DFT (PBEsol) run on ordered GaP0.875As0.125 in R3, no. 146, (0001) biaxial strain, ε = +1% (remark: doubtful: the gap is so narrow that the bands may be crossed or inverted) finished: calculated lowest direct bandgap = 0.118 eV
rev-vdW-DF2 run on Ca3SiS in P3m1 finished: V/N = 27.4 Å^3/atom
LAK run on AlAg in Cmmm, no. 65 finished: density of states within about 0.2 eV of the Fermi energy = 0.232 states/eV per atom, average Fermi velocity = 11.21 10⁵ m/s
DFT (PBEsol) run on Sc4GaN5 in R-3m (remark: doubtful: the gap is so narrow that the bands may be inverted) finished: CBM effective mass = 0.29 m0
PBE+U run on MnInSr2O5 in Ima2, no. 46 finished: lattice parameter a = 17.43 Å, b = 5.484 Å, cell parameter along the c axis = 5.427 Å
DFT (PBEsol) run on ordered Sn0.5Ge0.5 in F222, no. 22, (100) biaxial strain, ε = -3.6% finished: V/N = 21.9 Å^3/atom
HSE06 hybrid DFT run on Ti2NiMgO6 in R3, no. 146, (0001) biaxial strain, ε = +1% finished: magnetization M = 0.20 μ_B/atom
DFT (PBEsol) run on TeMoO6, atomically thin sheet, +4.5% in-plane biaxial strain (remark: doubtful) finished: electron affinity (EA) = 7.41 eV
DFT (PBE) run on SnSiO4 in P-421m finished: total (electronic + ionic) dielectric constant = 17.3
DFT-LDA run on Ni2Co3Si10 in C2/m, no. 12, +2.25% shear, axes [010] and [001] finished: density of states within about 0.4 eV of the Fermi energy = 0.208 states/eV per atom, E_strained − E_unstrained = 1.439 meV per atom, tangential stress = 1.656 GPa
DFT (PBE) run on InGaBi2 in P-4m2 finished: V/N = 37.3 Å^3/atom
DFT (PBE) run on Mo3WNbTa3 in Cmm2, no. 35 finished: lattice parameter a = 3.234 Å, b = 4.633 Å, cell parameter along the c axis = 18.01 Å, mass density = 13.63 g cm⁻³, average nearest-neighbor distance = 2.768 Å, shortest center-to-vertex distance in the Nb coordination polyhedron = 2.770 Å